Computed values

When a platinum substitutional on carbon in 4H-silicon carbide (4H polytype, quasi-cubic (k) C site, neutral, 1e20 defects/cm³) is calculated with r2SCAN + T-matrix and Boltzmann transport (remark: this method missed its lab check), the average phonon-defect scattering rate at 2 THz due to force-constant changes only is 0.25 ns⁻¹, the average phonon-defect scattering rate at 3 THz due to force-constant changes only is 1.5 ns⁻¹, the average phonon-defect scattering rate at 4 THz due to force-constant changes only is 5.8 ns⁻¹, the average phonon-defect scattering rate at 6 THz due to force-constant changes only is 67 ns⁻¹, the average phonon-defect scattering rate at 8 THz due to force-constant changes only is 160 ns⁻¹ and the average phonon-defect scattering rate at 12 THz due to force-constant changes only is 110 ns⁻¹.
When a carbon substitutional on arsenic in zincblende gallium arsenide (charge -1, no free-carrier scattering, 1e20 defects/cm³) is calculated with HSE06 (partly with r2SCAN force constants) + T-matrix and Boltzmann transport (remark: the same calculation in r2SCAN missed its lab check on dopants that give free carriers; the defect's scattering is probably a little low), the average phonon-defect scattering rate at 0.5 THz due to force-constant changes only is 0.0029 ns⁻¹, the average phonon-defect scattering rate at 1 THz due to force-constant changes only is 0.090 ns⁻¹, the average phonon-defect scattering rate at 1.5 THz due to force-constant changes only is 0.97 ns⁻¹, the average phonon-defect scattering rate at 2 THz due to force-constant changes only is 9.1 ns⁻¹, the average phonon-defect scattering rate at 3 THz due to force-constant changes only is 68 ns⁻¹ and the average phonon-defect scattering rate at 4 THz due to force-constant changes only is 25 ns⁻¹.
We ran PBEsol (partly with r2SCAN force constants) + T-matrix and Boltzmann transport on a substitutional zinc atom in cubic diamond (carbon) (charge -2, no free-carrier scattering, 1e20 defects/cm³) (remark: the same calculation in r2SCAN missed its lab check on dopants that give free carriers; from a small supercell, whose images affect the defect strongly) and found that its average phonon-defect scattering rate at 4 THz due to force-constant changes only is 0.15 ns⁻¹, its average phonon-defect scattering rate at 6 THz due to force-constant changes only is 0.80 ns⁻¹, its average phonon-defect scattering rate at 8 THz due to force-constant changes only is 2.9 ns⁻¹, its average phonon-defect scattering rate at 12 THz due to force-constant changes only is 30 ns⁻¹, its average phonon-defect scattering rate at 16 THz due to force-constant changes only is 180 ns⁻¹ and its average phonon-defect scattering rate at 24 THz due to force-constant changes only is 86 ns⁻¹.
When a lead substitutional on aluminum in w-aluminum nitride (charge +1, no free-carrier scattering, 1e20 defects/cm³) is calculated with PBEsol (partly with r2SCAN force constants) + T-matrix and Boltzmann transport (remark: the same calculation in r2SCAN missed its lab check on dopants that give free carriers; the defect's scattering is probably a little low; from a small supercell, whose images affect the defect strongly), the average phonon-defect scattering rate at 2 THz due to force-constant changes only is 0.16 ns⁻¹, the average phonon-defect scattering rate at 3 THz due to force-constant changes only is 1.1 ns⁻¹, the average phonon-defect scattering rate at 4 THz due to force-constant changes only is 4.5 ns⁻¹, the average phonon-defect scattering rate at 6 THz due to force-constant changes only is 80 ns⁻¹, the average phonon-defect scattering rate at 8 THz due to force-constant changes only is 66 ns⁻¹ and the average phonon-defect scattering rate at 12 THz due to force-constant changes only is 24 ns⁻¹.
When N on O's site in β-Ga2O3 (C2/m) (threefold (two tetrahedral Ga neighbors) O site, neutral, 1 unpaired electron, 1e20 defects/cm³) is calculated with PBEsol (partly with r2SCAN force constants) + T-matrix and Boltzmann transport (remark: the same calculation in r2SCAN missed its lab check; leaves out scattering by the defect's spin or reorientation), the average phonon-defect scattering rate at 1.5 THz due to force-constant changes only is 0.17 ns⁻¹, the average phonon-defect scattering rate at 2 THz due to force-constant changes only is 0.71 ns⁻¹, the average phonon-defect scattering rate at 3 THz due to force-constant changes only is 2.2 ns⁻¹, the average phonon-defect scattering rate at 4 THz due to force-constant changes only is 15 ns⁻¹ and the average phonon-defect scattering rate at 6 THz due to force-constant changes only is 33 ns⁻¹.
We ran r2SCAN + T-matrix and Boltzmann transport on a phosphorus substitutional on oxygen in wurtzite beryllium oxide (neutral, 1 unpaired electron, 1e20 defects/cm³) (remark: this method missed its lab check; leaves out scattering by the defect's spin or reorientation; the change in the bonds probably reaches beyond the atoms calculated) and found that its average phonon-defect scattering rate at 3 THz due to force-constant changes only is 14 ns⁻¹, its average phonon-defect scattering rate at 4 THz due to force-constant changes only is 73 ns⁻¹, its average phonon-defect scattering rate at 6 THz due to force-constant changes only is 210 ns⁻¹, its average phonon-defect scattering rate at 8 THz due to force-constant changes only is 170 ns⁻¹, its average phonon-defect scattering rate at 12 THz due to force-constant changes only is 130 ns⁻¹ and its average phonon-defect scattering rate at 16 THz due to force-constant changes only is 130 ns⁻¹.
We ran PBEsol (partly with r2SCAN force constants) + T-matrix and Boltzmann transport on Mg on Ga's site in ZnInGaO4 (R3m) (ordered model, charge -1, no free-carrier scattering, 1e20 defects/cm³) (remark: the same calculation in r2SCAN missed its lab check on dopants that give free carriers; the defect's scattering is probably a little low; the real, disordered material conducts heat much less well) and found that its average phonon-defect scattering rate at 0.5 THz due to force-constant changes only is 0.0034 ns⁻¹, its average phonon-defect scattering rate at 1 THz due to force-constant changes only is 0.047 ns⁻¹, its average phonon-defect scattering rate at 1.5 THz due to force-constant changes only is 0.21 ns⁻¹, its average phonon-defect scattering rate at 2 THz due to force-constant changes only is 0.90 ns⁻¹, its average phonon-defect scattering rate at 3 THz due to force-constant changes only is 8.0 ns⁻¹ and its average phonon-defect scattering rate at 4 THz due to force-constant changes only is 12 ns⁻¹.
When a sulfur substitutional on oxygen in α-alumina (neutral, 1e20 defects/cm³) is calculated with HSE06 (partly with r2SCAN force constants) + T-matrix and Boltzmann transport (remark: the same calculation in r2SCAN missed its lab check), the average phonon-defect scattering rate at 2 THz due to force-constant changes only is 0.31 ns⁻¹, the average phonon-defect scattering rate at 3 THz due to force-constant changes only is 1.7 ns⁻¹, the average phonon-defect scattering rate at 4 THz due to force-constant changes only is 6.3 ns⁻¹, the average phonon-defect scattering rate at 6 THz due to force-constant changes only is 97 ns⁻¹, the average phonon-defect scattering rate at 8 THz due to force-constant changes only is 130 ns⁻¹ and the average phonon-defect scattering rate at 12 THz due to force-constant changes only is 170 ns⁻¹.
When interstitial H in diamond cubic Si (Fd-3m) (charge +1, no free-carrier scattering, 1e20 defects/cm³) is calculated with PBEsol (partly with r2SCAN force constants) + T-matrix and Boltzmann transport (remark: the same calculation in r2SCAN missed its lab check on dopants that give free carriers; rough, as an atom is too loosely held to be harmonic; rough, as it relaxed to another structure than r2SCAN's; that move may be an artifact of one k-point; rough, as its distortion may be an artifact of one k-point), the average phonon-defect scattering rate at 1 THz due to force-constant changes only is 0.040 ns⁻¹, the average phonon-defect scattering rate at 1.5 THz due to force-constant changes only is 0.23 ns⁻¹, the average phonon-defect scattering rate at 2 THz due to force-constant changes only is 1.0 ns⁻¹, the average phonon-defect scattering rate at 3 THz due to force-constant changes only is 73 ns⁻¹, the average phonon-defect scattering rate at 4 THz due to force-constant changes only is 51 ns⁻¹ and the average phonon-defect scattering rate at 6 THz due to force-constant changes only is 35 ns⁻¹.
We ran HSE06 (partly with r2SCAN force constants) + T-matrix and Boltzmann transport on interstitial F in zinc-blende InP (F-43m) (charge -1, no free-carrier scattering, 1e20 defects/cm³) (remark: the same calculation in r2SCAN missed its lab check on dopants that give free carriers; the defect's scattering is probably a little low) and found that its average phonon-defect scattering rate at 0.5 THz due to force-constant changes only is 0.027 ns⁻¹, its average phonon-defect scattering rate at 1 THz due to force-constant changes only is 0.63 ns⁻¹, its average phonon-defect scattering rate at 1.5 THz due to force-constant changes only is 6.1 ns⁻¹, its average phonon-defect scattering rate at 2 THz due to force-constant changes only is 31 ns⁻¹ and its average phonon-defect scattering rate at 3 THz due to force-constant changes only is 25 ns⁻¹.